Within r2SCAN+rVV10, a self-trapped electron polaron in orthorhombic Rb2Te3 (space group No. 62) is found to have a self-trapping energy of 0.08 eV, a level depth from the CBM (E_CBM − E) of 0.67 eV, an energy cost of the lattice distortion of 0.59 eV and a hopping barrier of 0.08 eV. A self-trapped electron polaron in monoclinic C6H4CsNO3 (space group No. 14) was studied in r2SCAN+rVV10, where its self-trapping energy equals 0.53 eV, its level depth from the CBM (E_CBM − E) equals 1.20 eV, its energy cost of the lattice distortion equals 0.67 eV and its hopping barrier equals 0.21 eV.